Calculated properties

| compound | space group | case | observed | theory | conduction band minimum below the vacuum level [eV] |
|---|---|---|---|---|---|
| LuSbI₆ | No. 5 | atomically thin sheet, 3L | - | HSE06+D3 | 3.4 |
| orthorhombic AgInSe₂(100) | - | slab thickness = 14.6 Å | - | rMS-RPBEl | 4.6 |
| SrB₂C₂(101) | No. 140 | slab thickness = 8.9 Å | - | r²SCAN | 3.0 |
| KBaSb(112̄0) | No. 194 | slab thickness = 11.9 Å | - | rMGGAC | 1.8 |
| CaB₂C₂(100) | No. 140 | slab thickness = 8.0 Å | - | HSE12 | 3.0 |
| Be₂ZnSe₃(010) | No. 9 | slab thickness = 11.3 Å | - | HSEsol | 3.0 |
| AgCl | R3m | (11-20) surface, 4.2 Å film | AgCl (Fm-3m): electron affinity = 3 eV | HSE06 | 3.4 |
| YInSe₃(010) | No. 11 | slab thickness = 8.3 Å | - | r²SCAN | 4.2 |